First-principles data

NiCs2H4 [I4/mmm], (100) slab, 9.1 Å thick by DFT (LDA) -> E_surf 0.3 J/m^2
AgBi2Se3Cl [P21/m], (010) surface, 8.2 Å film by DFT (r2SCAN) (remark: doubtful: it includes the strain energy of another functional's geometry) -> E_surf 0.3 J/m^2
InNaK2Sb2 [Cmce], neutral Sb-site vacancy (4-fold site), 24 atoms/cell by DFT (PBEsol) (remark: doubtful) -> net spin magnetization integrated over the cell 0.313 μ_B, max. atomic spin moment ms 0.025 μ_B
Ni3Mo [P63/mmc], (10-10) slab, 4.3 Å thick by DFT (PBEsol) -> workfunction 4.9 eV